Computed values

r2SCAN meta-GGA run on RbCo2O4 (P21/m) finished: energy of formation = -1.45 eV/atom
DFT (PBE) run on MnFe4Si3 (Im-3m) finished: energy of formation = -0.44 eV/atom